First-principles data

DFT-r2SCAN run on monoclinic Pd3Ag4 (C2/m) finished: avg. Bader charge (Pd) = -0.13 e, avg. Bader charge (Ag) = 0.10 e
r²SCAN+rVV10 run on monoclinic In2SnBr2Cl2 (C2/m) finished: distance to the convex hull = 76 meV per atom, E_coh = 2.94 eV per atom, theoretical density = 4.34 g/cm^3, SOC-corrected formation energy = -0.876 eV per atom
DFT-HSE06 run on CsEuTaS4 (P21/m) finished: calculated minimum direct band gap = 2.15 eV, calculated energy gap including spin-orbit interaction = 1.96 eV
r²SCAN+rVV10 run on monoclinic Cs2BaThS4 (P2/m) finished: elastic tensor component C46 = 7.4 GPa
r²SCAN+rVV10 run on triclinic C10H10F6N2PPd (P-1) finished: minimum N–H interatomic distance = 1.01 Å, minimum H–C interatomic distance = 1.08 Å, minimum N–C interatomic distance = 1.15 Å, smallest carbon–carbon separation d_min = 1.38 Å, minimum P–F interatomic distance = 1.61 Å, minimum N–Pd interatomic distance = 2.08 Å
r²SCAN+rVV10 run on hexagonal Cs3OsN3 (P63/m) finished: magnitude of CQ(N) = 4.29 MHz, max. NQR freq. (N) = 3.23 MHz
DFT-HSE06 run on triclinic C10H11FeN4O3S (P-1) finished: calculated minimum direct band gap = 3.39 eV
r²SCAN+rVV10 run on trigonal ordered BaCd0.5Zn0.5OTe (P3m1) finished: distance to the convex hull = 21 meV per atom, E_coh = 4.07 eV per atom, theoretical density = 5.76 g/cm^3, SOC-corrected formation energy = -1.798 eV per atom
DFT-HSE06 run on orthorhombic KTl2F3 (Immm) finished: calculated band gap Eg = 3.82 eV
DFT-r2SCAN run on orthorhombic Mg3Ir4Ga4 (Immm) finished: average volume of magnesium atoms by Bader partitioning = 5.5 Å^3, average volume of iridium atoms by Bader partitioning = 25.7 Å^3, average volume of gallium atoms by Bader partitioning = 14.1 Å^3
DFT-r2SCAN run on hexagonal Nb2RuGa3 (P63/mmc) finished: ρλ along the worst axis = 16.2 ×10⁻¹⁶ Ω m²
DFT-r2SCAN run on trigonal Sr3Al2TiO8 (P-3m1) finished: Al 3p electron count per atom (filled states) = 0.7, centre of gravity of the occupied Al 3p states with respect to the top of the valence band = -3.09 eV, Ti 3d electron count per atom (filled states) = 2.0, centre of gravity of the occupied Ti 3d states with respect to the top of the valence band = -3.96 eV, O 2p electron count per atom (filled states) = 5.2, centre of gravity of the occupied O 2p states with respect to the top of the valence band = -2.38 eV